First-principles data

HSE06@PBE run on Bi2O2Te [R3m] finished: theoretical band-gap energy = 0.6 eV
DFT-PBE run on RuPt2NiGe4 [Pm] finished: V/N = 16 A^3/atom
DFT-PBEsol run on AlTaO4 [C2/m], (001) plane strained biaxially by -1.2% finished: longest O bond length in the first coordination shell = 2.150 angstrom, strain perpendicular to the (001) plane = 0.709 %
DFT-PBE run on FePtPdNi [Pmm2], (001) plane strained biaxially by +1.2% finished: unit cell dimension a = 3.802 angstrom, unit cell dimension b = 3.856 angstrom, lattice parameter c = 11.27 angstrom, theoretical density = 12.55 g/cc, ⟨dNN⟩ = 2.639 angstrom, min. Ni–1NN distance = 2.568 angstrom
r²SCAN+rVV10 run on MgP2H8 [P-3m1] finished: D(E) averaged from about 0.4 eV below to about 0.4 eV above EF = 0.263 states/eV per atom
DFT (LDA) run on MnCl2 [C2/m] finished: largest atomic spin magnetic moment = 4.258 μB
DFT-PBEsol run on TiW [P21/m], (001) plane strained biaxially by +0.5% finished: softest optical mode frequency at q = 0 (negative if unstable) = 130.4 cm^-1
DFT-PBE run on K3Cl2Br [P3m1] finished: E − E(P-6m2 order, 38% unlike pairs) = -1.579 meV/atom